Simulation summary

According to r²SCAN-D4//ωB97X-D3(BJ), e + Hf(NH₂) → Hf+ + NH₂- + e (ion-pair production, gas phase) (remark: not checked against measurements; an atom's spin-orbit lowering may be too small) has a thermochemical threshold at 0 K of 10.36 eV.

According to HSE06+rVV10 on r²SCAN+rVV10 geometries, single Pd atom on suspended graphene with a hexavacancy (one C6 ring missing) whose 6 rim atoms are each saturated with one H (remark: not checked against measurements) has a permeation barrier across the sheet, referenced to the landing site of 0.89 eV.

According to r²SCAN+rVV10, GaN, layered hexagonal, buckling suppressed by constraint, cation-site dopants Mg (33.3%) and Ta (16.7%) (zero stress, one Ga₂₄Mg₁₆Ta₈N₄₈ special quasirandom structure (SQS)) has a unit-cell volume per cation site of 23.08 Å^3 and a unit-cell c/a ratio of 1.274.

According to r²SCAN, Sn-doped InGaZnO₄ (R3m, 11.1% of In sites substituted, 1.4×10²¹ cm⁻³) (host crystal with unmixed Ga and Zn layers at its undoped r2SCAN lattice constants, regularly spaced neutral dopants, without spin-orbit effects) (remark: not checked against measurements) has a number of free electrons per dopant atom of 1.

At the HSE06-D3(BJ)//r²SCAN+rVV10 level, the etch step *Hf + *OH + HBr(g) → *Hf-Br + H2O(g) (HBr turning OH into H2O) on monoclinic HfO₂(1̄11) hydroxylated with 2.3 terminal OH, 2.3 bridging OH and 2.3 H₂O per nm² (1.31 nm² surface cell) (remark: not checked against measurements; no saddle was found) shows an overall barrier height with desorption, max(Ej − Ei) for state j after state i of 1.07 eV.

At the r²SCAN+rVV10 level, the reaction O-H* + AlCl3 → O-AlCl2* + HCl (first ligand exchange) on silanol-terminated SiO₂(101) in the α-cristobalite structure, αOH = 4.9 OH/nm² (single silanols only) (1.63 nm² surface cell) (remark: not checked against measurements) shows a binding energy before reaction (negative if bound) of -1.72 eV, a net reaction energy including product desorption, from separated reactants to separated products of -1.33 eV, an energy of the adsorbed products relative to the separated reactants, before desorption of -1.69 eV and a desorption energy of the gas-phase product of 0.36 eV.

At the r²SCAN+rVV10 level, the reaction Ru(tmm)(CO)3 → Ru(tmm)(CO)2* + CO (Ru(tmm)(CO)3 = tricarbonyl(trimethylenemethane)ruthenium) at a full inhibitor layer of CF3COOH (bound by CF3COOH + NH2* → C2O2F3* + NH3; 3.4 per nm²), less one molecule per cell, on amorphous Si₃N₄ surface with 4.3 NH₂ nm⁻² and 4.3 NH nm⁻² (1.16 nm² supercell) (remark: not checked against measurements; an unconfirmed saddle; its edge-sharing tetrahedra may be unusually reactive; one patch of a glass that a learned potential made; the slab has a lower form) shows an apparent barrier (transition state vs. separated reactants) of 1.11 eV, an Ea from the adsorbed state of 1.89 eV and a transition-state energy difference between the inhibited and uninhibited surfaces (inhibited − uninhibited, each at its best site) of 0.19 eV.

At the r²SCAN+rVV10 level, hydrogen ad-atom on a single freestanding sheet of 2H-phase MoS₂ (remark: not checked against measurements) shows a binding energy of the free neutral atom to the sheet (positive if bound) of 0.76 eV.